Crystal & Symmetry & Method & c$_{44}$ [GPa] \\
\hline
indium gallium scandium nitride (InGa$_6$ScN$_8$) & P$\bar{4}$2m & GFN1-xTB (tight binding) & 55.04 \\